First-principles data

With r2SCAN+rVV10, we obtain for an O atom (in CH3O3S, which has no bond to the surface; bonded to S; accepting an H bond from N, accepting an H bond from O; one of 3 alike) of reacted MeSO3H (split into CH3O3S (with no bond to the surface) and H (on N)) on amorphous Si2N2O with 1.7 NH2, 3.4 OH and 3.4 NH per nm² (coverage 0.85 per nm²) (remark: one small patch, and a learned potential made the glass; the surface is metastable, as it has a lower form; other products may be lower) an oxygen–sulfur bond length of 1.47 angstrom, an accepted H-bond length (H···acceptor, O donor) of 1.68 angstrom, an accepted H-bond length (H···acceptor, N donor) of 2.04 angstrom and a height relative to the topmost heavy atom of the surface before adsorption of 0.6 angstrom.